When Cs3SbSe3 [P2_13] is calculated with r2SCAN+rVV10, the density is 4.29 g/cm³, the energy above competing phases is -77 meV/atom and the cohesive energy is 3.05 eV/atom.

We ran DFT (r2SCAN) on MnNi14Al [P4/mmm] and found that its density is 8.67 g/cm³, its energy above competing phases is 23 meV/atom, its cohesive energy is 4.63 eV/atom and its states at Fermi level is 1.13 per eV per atom.